reconstructed m-HfO2(001) (initially bare) with 11.4 O→S substitutions per nm², recoil ejection of Hf from the surface, kick along the outward normal to the Hf atom, which has 2 Hf-O and 5 Hf-S bonds to the surface and lies 1.36 Å below the highest atom, 1.06 nm² cell at 0 K by HSE06 on r2SCAN geometries (remark: not checked against measurements) => energy to remove a neutral Hf atom to infinity without relaxation 18.00 eV
Mg_5 cluster on α-cristobalite SiO2(101) (2.4 OSiMe3/nm², 2.4 OH/nm²), lowest form found, unreacted with the surface by r2SCAN+rVV10 (remark: this method missed its lab check; an atom lies within the surface; may include a change of the surface itself; includes the cost of raising sunken adatoms to the surface; includes a change of depth between the clusters; rests on an intact structure that is metastable against reacting with the surface) => E_(N−1) + E_1 − E_N (adsorbed clusters and isolated adatom) 0.59 eV
m-Hf0.5Zr0.5O2 (111) slab in vacuum (P21/c, 6 cation layers), Hf and Zr in alternate planes, bare, doped with 1 Ti for Hf per 49 Å² cell, dopants in the second cation layer by r2SCAN+rVV10 (remark: not checked against measurements) => mean Ti ECoN 5.5, average bond length around titanium 1.982 Å, average Bader charge of Ti 2.34 e, average change in the vectors between bonded atoms far from any dopant 0.01 Å
a-InGaZnO4 surface with an areal OH density of 6.9 × 10¹⁴ cm⁻², reaction O-H* + SiHCl3 → O-SiHCl2* + HCl (first ligand exchange), 1.16 nm² cell by RPBE//r2SCAN+rVV10 (remark: r2SCAN+rVV10 missed its lab check on barriers; a higher saddle may lie on the way; one patch of a glass that a learned potential made) => transition-state energy relative to the separated reactants 0.41 eV, E(TS) − E(adsorbed products) 0.63 eV
1T-HfS2 [P-3m1], Be on Hf's site, with the pure elements as reservoirs by r2SCAN+rVV10 with HSE06 band edges (remark: not checked against measurements) => formation energy with the Fermi level at midgap 4.91 eV, most stable charge state with the Fermi level at midgap -2 e
amorphous multicomponent oxide with In, Ga and Zn cations in a mole ratio of 3:1:1, O atom (bonded to 1 In, 1 Ga and 1 Zn; 2.90 Å from the defect) at interstitial H (charge -1; as a hydroxyl; nearest metals Zn at 2.6 Å, In at 2.9 Å, In at 2.9 Å, Ga at 3.0 Å and In at 3.1 Å) by LAK on r2SCAN geometries (remark: such values missed their lab check; a learned potential made the glass; it may ionize in a larger cell; metals trap two of the electrons, and in HSE06 such forms are almost never as stable as charge +1) => electric quadrupole coupling constant C_Q of the O-17 nucleus 2.87 MHz
clean Ag(111), ordered monolayer of the thiol C11H24OS (R-SH → RS* + ½ H2, R = 11-hydroxyundecyl), 5.56 molecules per nm², 2 per cell by BEEF-vdW on rev-vdW-DF2 geometries (remark: this kind of calculation missed its lab check; without the metal adatoms that real thiolates bind; such changes were mostly too negative) => work-function modification Δϕ due to the coating 0.64 eV
amorphous InGaO_x (In/Ga = 1/5), O atom (bonded to 3 Ga at 1.85 to 1.90 Å) (the 3rd highest in coupling of 3 such), defect-free, quenched sample 7 by HSE06 on r2SCAN geometries (remark: such values missed their lab check; a learned potential made the glass) => electric quadrupole coupling constant C_Q of the O-17 nucleus 5.54 MHz
interstitial H near the interface of Si3N4 on the polar faces of Al0.25Ga0.75N, 2.0 Å into the amorphous Si3N4 from interface 2, the N face, (000-1), of Al0.25Ga0.75N against Si3N4, bonded to 1 N at charge +1, bonded to 1 N at charge -1 by HSE06 hybrid DFT (remark: one site in one model; the defect moves or rebonds away from this site) => net spin polarization N↑ − N↓ in charge state +1 0.00 Bohr magnetons, closest-neighbor bond length of the H atom, to N, charge state +1 1.028 Å, IAO charge of the H atom, charge state +1 0.32 e
amorphous multicomponent oxide with In, Ga and Zn cations in a mole ratio of 1:4:1, O atom (bonded to 1 In and 2 Ga at 1.82 to 2.15 Å), defect-free, quenched sample 3 by HSE06 on r2SCAN geometries (remark: such values missed their lab check; a learned potential made the glass) => electric quadrupole coupling constant C_Q of the O-17 nucleus 4.88 MHz
Hf on Mo's site in amorphous MoN, mean over sites by r2SCAN meta-GGA (remark: a learned potential made the glass) => net atomic charge of Hf from Bader analysis 2.01 e, Bader region volume of the Hf atom 11.2 Å3, magnetic moment on Hf 0 Bohr magnetons, shortest Hf–X distance (X = any atom) 2.08 Å
aqueous reaction in which the HO2⁻ anion oxidizes the germanium–silicon bond of the SiGe model cluster Ge(OH)3-SiH3, 3 further explicit waters, etchant at 1 mol/L, multistep oxidation by PBE0-D3(BJ)/SMD//B3LYP-D4 (remark: this method missed its lab check; ωB97M-V's barriers for Ge and SiGe are far above those from measured etch rates) => Gibbs free energy barrier at 25 °C (largest rise from the reactants or any preceding minimum, including off-path minima) 65.1 kJ mol⁻¹, log10 of the pseudo-first-order Eyring rate constant per bond in s⁻¹ at 25 °C and 1 mol/L etchant 1.4
Mg-doped InSb (F-43m, 2.3×10²⁰ cm⁻³, 1.56% of In sites substituted), periodic array of neutral dopants, at the undoped r2SCAN+rVV10 lattice, no spin-orbit coupling by LAK on r2SCAN geometries (remark: not checked against measurements) => distance of E_F below the VB edge (undoped host, equal number of holes, jellium countercharge) 0.126 eV
HfZrO4 [Pc], Al on Hf's site next to interstitial H, polar orthorhombic phase, Hf and Zr in alternate (001) planes, charge -1, spin 1/2, about C1 symmetry, nucleus: Zr with 7 O at 2.04 to 2.31 Å, 3.55 Å from the atom with the most spin by r2SCAN on HSE06 geometries (remark: this charge is never the stable one) => net spin within the atom's Voronoi cell 0.007 electrons
gas-phase dissociative ionization e⁻ + BMe2(NC4H8) → BMe(NC4H8)⁺ + CH3 + 2 e⁻, ligand: pyrrolidino by PBE0-D3(BJ)//ωB97X-D3(BJ) (remark: not checked against measurements) => E_th (thermochemical, 0 K) 9.82 eV
amorphous GaZnO_x (Ga/Zn = 1/1), Ga atom (bonded to 4 O; 3.59 Å from the defect) at an O vacancy (charge 0; the missing O was bonded to 2 Ga and 1 Zn; nearest metals Ga at 1.7 Å, Zn at 1.9 Å, Ga at 2.9 Å, Ga at 3.0 Å and Ga at 3.6 Å) by LAK on r2SCAN geometries (remark: such values missed their lab check; a learned potential made the glass; includes a lasting rearrangement of the glass) => C_Q(⁷¹Ga) -18.9 MHz
an N vacancy near the interface of SiO2 on the polar faces of Al0.25Ga0.75N, 3.2 Å into the Al0.25Ga0.75N from interface 2, the N face, (000-1), of Al0.25Ga0.75N against SiO2, at a site bonded to 2 Al + 2 Ga, Fermi level at the VBM of Al0.25Ga0.75N, against N2 molecules by HSE06 hybrid DFT (remark: one site in one model; includes a wider rearrangement of the stack; not converged with the cell's size; not checked against measurements) => formation energy for a defect charge of +1 0.84 eV, formation energy for a defect charge of 0 4.46 eV
formation of [Ag(C3H3N2)2]⁻ from [Ag(C3H4N2)(OH)] and C3H3N2⁻ in aqueous solution with release of H2O, ligand, in any protonation state: imidazole by ωB97M-V/SMD//B3LYP-D4 with 12 explicit outer waters (remark: this method missed its lab check; the method's mean absolute error on like measurements is 2.5 log units) => log K for binding at 25 °C 5.1, standard reaction free energy ΔG° at 25 °C -29.1 kJ mol⁻¹
magnesium monoxide [Fm-3m], defect pair of a substitutional B impurity at the Mg site and a substitutional Ti impurity at the Mg site (B_Mg–Ti_Mg), charge +1, spin 1, about C1 symmetry by DD-PBE0 on HSE06 geometries => combined contribution of all boron atoms to the net spin magnetisation 0.01 electrons, combined contribution of all magnesium atoms to the net spin magnetisation 0.07 electrons, combined contribution of all oxygen atoms to the net spin magnetisation 0.25 electrons, combined contribution of all titanium atoms to the net spin magnetisation 1.68 electrons
porous organosilicate glass (SiCOH) with two methyl groups to three Si (modelled as Si27C18O45H54), reaction Si-CH3 + H2S → Si-SH + CH4 of one molecule with one Si-CH3 bond, at one 1.84 Å bond picked as typical, with the attacked Si bonded to O at 1.62, O at 1.62, O at 1.64 and C at 1.84 Å, and the leaving C to H at 1.09, H at 1.09, H at 1.09 and Si at 1.84 Å at angles of 111°, 111° and 111° to the bond by transition-state theory on r2SCAN+rVV10 (remark: not checked against measurements; the glass is a bond-switching model; no tunnelling or back reaction) => log10 prefactor (s⁻¹, incl. ZPE term, 900 °C) 11.9
surface reaction Rh(CH2CHCH2)(CO)2(ads) + H(ads) → Rh(CO)2(ads) + CH3CHCH2(ads) on Rh(111) by harmonic transition-state theory on rev-vdW-DF2 (remark: this method missed its lab check on barriers; a ligand is bound by another atom than usual; DFT didn't follow the whole path) => 300 °C reverse rate constant per site at unit coverages, log10(k/s⁻¹) 5.6
Ni cluster with 3 atoms on H-covered Si(111), at one H per top Si atom, lowest form found, including any reaction with the surface by r2SCAN+rVV10 (remark: an atom lies within the surface; it reacts with the surface, and a lower structure may well be missing) => minimum distance to surface Si atoms 2.24 Å
2H-phase MoS2 (P63/mmc) with 1.56% N-for-S substitution (dopant concentration 5.8×10²⁰ cm⁻³), bulk layered crystal, periodic array of neutral dopants, at the undoped r2SCAN+rVV10 lattice, no spin-orbit coupling by r2SCAN on r2SCAN+rVV10 geometries (remark: not checked against measurements) => distance of the Fermi level below the top of the valence band when as many holes are added to the undoped host's rigid bands 0.321 eV, DOS(E_F) of the pristine host under equivalent rigid-band hole doping 2.9e+21 per eV per cm³
amorphous GaZnO_x (Ga/Zn = 5/1), O atom (bonded to 3 Ga; to 3 Ga and 1 Zn without the defect; 2.87 Å from the defect) at an O vacancy holding two H (charge 0; as two H on metals; the missing O was bonded to 3 Ga; nearest metals Ga at 1.7 Å, Ga at 1.9 Å, Ga at 2.1 Å, Zn at 2.9 Å and Ga at 3.0 Å) by r2SCAN meta-GGA (remark: such values missed their lab check; a learned potential made the glass) => electric quadrupole coupling constant C_Q of the O-17 nucleus 4.78 MHz, η (EFG) 0.35